[DFT (r2SCAN)] Ba₂AgAu [Amm2, #38]: plasma frequency = 3.78 eV, rms Fermi velocity = 5.13 ×10⁵ m/s, resistivity times mean free path = 18.3 ×10⁻¹⁶ Ω m², lowest plasma frequency = 3.03 eV, highest plasma frequency = 4.50 eV, resistivity times mean free path along best axis = 13.4 ×10⁻¹⁶ Ω m²
[DFT (r2SCAN)] Nb₂Ni₉Zn [P4/mmm, #123]: plasma frequency = 2.23 eV, rms Fermi velocity = 3.75 ×10⁵ m/s, resistivity times mean free path = 44.3 ×10⁻¹⁶ Ω m², lowest plasma frequency = 1.86 eV, highest plasma frequency = 2.40 eV, resistivity times mean free path along best axis = 39.0 ×10⁻¹⁶ Ω m²
[DFT (r2SCAN)] Hf₂TiNiPd₃As₄ [Pm, #6]: plasma frequency = 0.91 eV, rms Fermi velocity = 2.61 ×10⁵ m/s, resistivity times mean free path = 161 ×10⁻¹⁶ Ω m², lowest plasma frequency = 0.69 eV, highest plasma frequency = 1.11 eV, resistivity times mean free path along best axis = 104 ×10⁻¹⁶ Ω m²
[DFT (r2SCAN)] Y₅ON₄ [Immm, #71]: plasma frequency = 4.01 eV, rms Fermi velocity = 8.20 ×10⁵ m/s, resistivity times mean free path = 25.4 ×10⁻¹⁶ Ω m², lowest plasma frequency = 3.52 eV, highest plasma frequency = 4.35 eV, resistivity times mean free path along best axis = 21.5 ×10⁻¹⁶ Ω m²
[DFT (r2SCAN)] Ca₈RhPd₂ [Cm, #8]: plasma frequency = 2.44 eV, rms Fermi velocity = 3.53 ×10⁵ m/s, resistivity times mean free path = 31.2 ×10⁻¹⁶ Ω m², lowest plasma frequency = 2.17 eV, highest plasma frequency = 2.71 eV, resistivity times mean free path along best axis = 24.9 ×10⁻¹⁶ Ω m²
[DFT (r2SCAN)] Y₂NiGa₈ [P4/mmm, #123]: plasma frequency = 5.32 eV, rms Fermi velocity = 7.51 ×10⁵ m/s, resistivity times mean free path = 13.9 ×10⁻¹⁶ Ω m², lowest plasma frequency = 3.83 eV, highest plasma frequency = 5.93 eV, resistivity times mean free path along best axis = 11.5 ×10⁻¹⁶ Ω m²
[DFT (r2SCAN)] Ti₂Ir₂Sn [P4/mbm, #127]: plasma frequency = 2.44 eV, rms Fermi velocity = 4.72 ×10⁵ m/s, resistivity times mean free path = 41.8 ×10⁻¹⁶ Ω m², lowest plasma frequency = 2.28 eV, highest plasma frequency = 2.51 eV, resistivity times mean free path along best axis = 41.2 ×10⁻¹⁶ Ω m²
[DFT (r2SCAN)] Ca₅Pt₄Au [P4/mmm, #123]: plasma frequency = 4.55 eV, rms Fermi velocity = 9.53 ×10⁵ m/s, resistivity times mean free path = 23.9 ×10⁻¹⁶ Ω m², lowest plasma frequency = 4.11 eV, highest plasma frequency = 4.75 eV, resistivity times mean free path along best axis = 22.0 ×10⁻¹⁶ Ω m²
[DFT (r2SCAN)] CrRh₃S₄ [P4̄3m, #215]: plasma frequency = 2.06 eV, rms Fermi velocity = 2.29 ×10⁵ m/s, resistivity times mean free path = 31.2 ×10⁻¹⁶ Ω m²
[DFT (r2SCAN)] Zr₂WB₆ [P6/mmm, #191]: plasma frequency = 6.37 eV, rms Fermi velocity = 7.56 ×10⁵ m/s, resistivity times mean free path = 9.58 ×10⁻¹⁶ Ω m², lowest plasma frequency = 6.25 eV, highest plasma frequency = 6.43 eV, resistivity times mean free path along best axis = 9.57 ×10⁻¹⁶ Ω m²
[DFT (r2SCAN)] HfMo [Imma]: plasma frequency = 5.04 eV, rms Fermi velocity = 4.69 ×10⁵ m/s, resistivity times mean free path = 9.51 ×10⁻¹⁶ Ω m², lowest plasma frequency = 4.07 eV, highest plasma frequency = 6.42 eV, resistivity times mean free path along best axis = 5.86 ×10⁻¹⁶ Ω m²
[DFT (r2SCAN)] Co₄RhAl₅ [P4/mmm, #123]: plasma frequency = 3.95 eV, rms Fermi velocity = 5.42 ×10⁵ m/s, resistivity times mean free path = 17.9 ×10⁻¹⁶ Ω m², lowest plasma frequency = 2.68 eV, highest plasma frequency = 4.46 eV, resistivity times mean free path along best axis = 13.5 ×10⁻¹⁶ Ω m²
[DFT (r2SCAN)] Ba₂MgPt₃Ge₄ [P4̄m2, #115]: plasma frequency = 4.29 eV, rms Fermi velocity = 5.56 ×10⁵ m/s, resistivity times mean free path = 15.7 ×10⁻¹⁶ Ω m², lowest plasma frequency = 3.42 eV, highest plasma frequency = 4.66 eV, resistivity times mean free path along best axis = 13.3 ×10⁻¹⁶ Ω m²
[r²SCAN+rVV10] Ag₃AuTe₂ [P1̄, #2]: plasma frequency = 1.87 eV, rms Fermi velocity = 4.01 ×10⁵ m/s, resistivity times mean free path = 64.6 ×10⁻¹⁶ Ω m², lowest plasma frequency = 1.43 eV, highest plasma frequency = 2.21 eV, resistivity times mean free path along best axis = 50.2 ×10⁻¹⁶ Ω m²
[DFT (r2SCAN)] ScCo2SiB [I4mm]: plasma frequency = 4.99 eV, rms Fermi velocity = 5.57 ×10⁵ m/s, resistivity times mean free path = 11.2 ×10⁻¹⁶ Ω m², lowest plasma frequency = 4.30 eV, highest plasma frequency = 6.15 eV, resistivity times mean free path along best axis = 7.77 ×10⁻¹⁶ Ω m²
[DFT (r2SCAN)] La₂ZnRhO₆ [R3̄, #148]: plasma frequency = 0.30 eV, rms Fermi velocity = 0.75 ×10⁵ m/s, resistivity times mean free path = 446 ×10⁻¹⁶ Ω m², lowest plasma frequency = 0.29 eV, highest plasma frequency = 0.31 eV, resistivity times mean free path along best axis = 433 ×10⁻¹⁶ Ω m²
[DFT (r2SCAN)] ScMgPd4Ga2 [R-3m]: plasma frequency = 5.29 eV, rms Fermi velocity = 7.12 ×10⁵ m/s, resistivity times mean free path = 13.0 ×10⁻¹⁶ Ω m², lowest plasma frequency = 4.60 eV, highest plasma frequency = 5.61 eV, resistivity times mean free path along best axis = 11.7 ×10⁻¹⁶ Ω m²
[DFT (r2SCAN)] Ba2MgSbO6 [Fm-3m]: plasma frequency = 1.63 eV, rms Fermi velocity = 1.54 ×10⁵ m/s, resistivity times mean free path = 31.8 ×10⁻¹⁶ Ω m², spin polarisation of current = -100 %
[DFT (r2SCAN)] barium magnesium rhenium oxide [Fm3̄m, #225]: plasma frequency = 1.44 eV, rms Fermi velocity = 1.67 ×10⁵ m/s, resistivity times mean free path = 44.8 ×10⁻¹⁶ Ω m², spin polarisation of current = 100 %
[DFT (r2SCAN)] Pd12PtCu6 [R-3]: plasma frequency = 2.68 eV, rms Fermi velocity = 1.77 ×10⁵ m/s, resistivity times mean free path = 14.6 ×10⁻¹⁶ Ω m², lowest plasma frequency = 2.59 eV, highest plasma frequency = 2.85 eV, resistivity times mean free path along best axis = 13.8 ×10⁻¹⁶ Ω m²
[r²SCAN+U] Fe₃Nb(PO₄)₆ [R3, #146]: plasma frequency = 0.57 eV, rms Fermi velocity = 0.79 ×10⁵ m/s, resistivity times mean free path = 130 ×10⁻¹⁶ Ω m², lowest plasma frequency = 0.30 eV, highest plasma frequency = 0.89 eV, resistivity times mean free path along best axis = 57.6 ×10⁻¹⁶ Ω m²
[DFT (r2SCAN)] Ca₃CuZn₂ [Pnma, #62]: plasma frequency = 3.03 eV, rms Fermi velocity = 3.72 ×10⁵ m/s, resistivity times mean free path = 22.1 ×10⁻¹⁶ Ω m², lowest plasma frequency = 2.34 eV, highest plasma frequency = 4.00 eV, resistivity times mean free path along best axis = 13.5 ×10⁻¹⁶ Ω m²
[r²SCAN+rVV10] As₃Se₂ [R3̄m, #166]: plasma frequency = 3.86 eV, rms Fermi velocity = 5.67 ×10⁵ m/s, resistivity times mean free path = 20.1 ×10⁻¹⁶ Ω m², lowest plasma frequency = 3.22 eV, highest plasma frequency = 4.14 eV, resistivity times mean free path along best axis = 17.4 ×10⁻¹⁶ Ω m²
[DFT (r2SCAN)] Nb₂VB₂ [P4/mbm, #127]: plasma frequency = 4.11 eV, rms Fermi velocity = 4.82 ×10⁵ m/s, resistivity times mean free path = 15.1 ×10⁻¹⁶ Ω m², lowest plasma frequency = 3.88 eV, highest plasma frequency = 4.54 eV, resistivity times mean free path along best axis = 12.7 ×10⁻¹⁶ Ω m²
[DFT (r2SCAN)] KNi₂S₂ [I4/mmm, #139]: plasma frequency = 2.27 eV, rms Fermi velocity = 2.42 ×10⁵ m/s, resistivity times mean free path = 25.0 ×10⁻¹⁶ Ω m², lowest plasma frequency = 1.71 eV, highest plasma frequency = 2.50 eV, resistivity times mean free path along best axis = 20.7 ×10⁻¹⁶ Ω m²
[DFT (r2SCAN)] Ba₂MnPd₄As₃ [P4̄m2, #115]: plasma frequency = 2.84 eV, rms Fermi velocity = 3.52 ×10⁵ m/s, resistivity times mean free path = 23.9 ×10⁻¹⁶ Ω m², lowest plasma frequency = 1.88 eV, highest plasma frequency = 3.21 eV, resistivity times mean free path along best axis = 18.6 ×10⁻¹⁶ Ω m²
[DFT (r2SCAN)] Y₃Pd₁₂Ga [P4/mmm, #123]: plasma frequency = 3.54 eV, rms Fermi velocity = 3.52 ×10⁵ m/s, resistivity times mean free path = 17.1 ×10⁻¹⁶ Ω m², lowest plasma frequency = 3.02 eV, highest plasma frequency = 3.78 eV, resistivity times mean free path along best axis = 15.5 ×10⁻¹⁶ Ω m²
[DFT (r2SCAN)] FeCoP [P6̄2m, #189]: plasma frequency = 2.29 eV, rms Fermi velocity = 2.11 ×10⁵ m/s, resistivity times mean free path = 26.0 ×10⁻¹⁶ Ω m², lowest plasma frequency = 2.02 eV, highest plasma frequency = 2.41 eV, resistivity times mean free path along best axis = 22.0 ×10⁻¹⁶ Ω m²
[DFT (r2SCAN)] HfNi₆Ga₆ [Immm, #71]: plasma frequency = 3.45 eV, rms Fermi velocity = 3.31 ×10⁵ m/s, resistivity times mean free path = 15.7 ×10⁻¹⁶ Ω m², lowest plasma frequency = 2.59 eV, highest plasma frequency = 4.67 eV, resistivity times mean free path along best axis = 9.83 ×10⁻¹⁶ Ω m²
[DFT (r2SCAN)] Y₃ZnAl₃Ge₂ [P6̄2m, #189]: plasma frequency = 2.83 eV, rms Fermi velocity = 4.17 ×10⁵ m/s, resistivity times mean free path = 28.1 ×10⁻¹⁶ Ω m², lowest plasma frequency = 2.63 eV, highest plasma frequency = 2.92 eV, resistivity times mean free path along best axis = 27.3 ×10⁻¹⁶ Ω m²
[DFT (r2SCAN)] Cu₅InGe [P4/mmm, #123]: plasma frequency = 7.70 eV, rms Fermi velocity = 10.2 ×10⁵ m/s, resistivity times mean free path = 8.71 ×10⁻¹⁶ Ω m², lowest plasma frequency = 7.05 eV, highest plasma frequency = 8.00 eV, resistivity times mean free path along best axis = 8.06 ×10⁻¹⁶ Ω m²
[DFT (r2SCAN)] YTiC₂ [P6₃/mmc, #194]: plasma frequency = 3.76 eV, rms Fermi velocity = 4.59 ×10⁵ m/s, resistivity times mean free path = 16.4 ×10⁻¹⁶ Ω m², lowest plasma frequency = 3.34 eV, highest plasma frequency = 4.49 eV, resistivity times mean free path along best axis = 11.3 ×10⁻¹⁶ Ω m²